## c-CH$_{2}$CH$_{2}$CH$_{2}$CH$_{2}$CH$_{2}$/Cu(111)
rev-vdW-DF2 results
maximum C-C bond length within the adsorbate: 1.55 angstrom

## rock-salt HfC, r2SCAN-optimized geometry
LAK results
areal ballistic conductance for transport normal to the (001) plane: 0.246 ×10¹⁵ S/m²
areal ballistic conductance for transport normal to the (110) plane: 0.262 ×10¹⁵ S/m²
areal ballistic conductance for transport normal to the (111) plane: 0.275 ×10¹⁵ S/m²

## the gas-phase dissociative electron attachment e⁻ + Ir(NH2)3 → Ir(NH2)2⁻ + NH2
CCSD(T)//ωB97X-D3(BJ) results
remark: not checked against measurements; spin-contaminated
E$_{th}$ (thermochemical, 0 K): 2.07 eV

## RhAl in Pm-3m, Pt on Al's site at the antiphase boundary on (110), with a shift of 1/2[1-11], after sliding sideways from the ideal structure
RPBE on r²SCAN geometries results
remark: not checked against measurements; the reference site may not be converged
segregation energy at the site closest to the fault plane (negative = bound): -0.153 eV